## MoTaS₂Te₂ (P3m1)
rVV10 results
mean atomic volume: 23 Å³/atom

## ZnSnO₂ (P4mm)
rev-vdW-DF2 results
mean atomic volume: 17 Å³/atom

## VCrN₂Cl₂ (P-6m2)
MACE-MPA-0 (machine-learned potential) results
remark: not the ground state; doubtful: it includes the strain energy of another functional's geometry
formation energy: -0.3 eV atom⁻¹

## SrZrRu6Si4 (P6/mmm), at 8 GPa
MACE-MPA-0 (machine-learned potential) results
mean atomic volume: 16 Å³/atom

## TaBiPb₂O₆ (Pmm2)
LAK results
m_e*: 0.55 m₀

## Fe₆GeSi (P4/mmm), ε_biax = +1% in the (001) plane
DFT-PBE results
near-Fermi-level density of states (DOS, window half-width ≈ 0.2 eV): 0.735 states/eV per atom
spin polarization near the Fermi level: -60.14 %
highest spin magnetic moment among all atomic sites: 2.217 μB
energy relative to the unstrained structure: 0.931 meV atom⁻¹
mean in-plane stress (negative in compression): 1.283 GPa

## CuTlO (Pmmm)
DFT-PBE results
highest Gamma-point phonon wavenumber of the calculated cell: 712.2 cm⁻¹

## LiSbO2 (P4mm), +1.6% uniaxial strain along [110]
rev-vdW-DF2 results
mean atomic volume: 15 Å³/atom

## TaWS4 (P-6m2)
DFT-PBE results
near-Fermi-level density of states (DOS, window half-width ≈ 0.2 eV): 0.385 states/eV per atom

## wurtzite CdS (P6₃mc), [0001]–[1-100] shear strain: +6.75%
DFT (r2SCAN) results
m_e*: 0.15 m₀
lab value: unstrained CdS (hexagonal, P63mc): electron mass 0.21 m_e

## CoPtB₂ (Pmn2₁)
SevenNet-l3i5 (machine-learned potential) results
remark: without LO-TO splitting
highest-frequency Γ mode without LO–TO splitting: 711 cm⁻¹

## GeSi₃C₃Sn (Pmm2), +3% [100] uniaxial strain
DFT-PBE results
mean atomic volume: 14 Å³/atom

## Hg₄S₃Te (P-4m2), Pmm2-type ordering
DFT (LDA) results
theoretical band gap: 0.0 eV

## GaBAsSb (P3m1)
rSCAN results
theoretical band gap: 0.0 eV

## TaNbN2 (P4/mmm)
DFT (r2SCAN) results
a: 3.117 Å
cell parameter along the c axis: 4.405 Å
volumetric mass density: 11.71 g/cm³
average nearest-neighbor distance: 2.203 Å

## BiLiBr₄, free-standing 2D crystal
DFT (LDA) results
electron affinity χ: 4.9 eV